* gas-phase dissociation WF5(NHMe)⁺ → WF5⁺ + NHMe: ωB97M-V//ωB97X-D3(BJ) (remark: not checked against measurements; the ion is at best metastable) dissociation energy at 0 K 2.72 eV
* zinc-blende SiGe in F-43m, interstitial Si, an ordered alloy, charge +1, spin 1/2, about C1 symmetry, nucleus: Si with 4 Ge at 2.38 to 2.40 Å, 3.47 Å from the atom with the most spin: PBEsol on HSE06 geometries (remark: this charge is never the stable one; sensitive to the k-mesh; the isotropic part lacks core polarization) isotropic ²⁹Si hyperfine coupling a -11.5 MHz, axial ²⁹Si hyperfine coupling b (A∥ = a + 2b) -0.56 MHz
* gas-phase dissociation (SiH2O)3 → H5O3Si3 (SMILES O1[SiH]O[SiH2]O[SiH2]1) + H, parent molecule: cyclotrisiloxane: PBE0-D3(BJ)//ωB97X-D3(BJ) (remark: not checked against measurements) bond dissociation energy at 0 K 3.81 eV
* amorphous SiO₂ film surface with an areal OH density of 4.1/nm², reaction O-[C4H12NSi]* + HfCp(OMe)3 → O-Hf(C5H5)(OMe)2* + [C4H12NSi]OMe (HfCp(OMe)3 = (cyclopentadienyl)trimethoxohafnium) at a full inhibitor layer of bis(dimethylamino)dimethylsilane (bound by SiMe2(NMe2)2 + H* → SiC4H12N* + C2H7N; 2.1 per nm²), supercell area 1.45 nm², p_gas = 10 Pa: transition-state theory on r²SCAN+rVV10 (remark: not checked against measurements; an unconfirmed saddle; one patch of a glass that a learned potential made; the separated products may be too high; the slab has a lower form; with estimated vibrations) log10 of the net rate per site in s⁻¹, ignoring competing reactions (150 °C) -16.4, log10 of the net rate per site in s⁻¹, ignoring competing reactions (250 °C) -14.4, log10 of the net rate per site in s⁻¹, ignoring competing reactions (350 °C) -13.1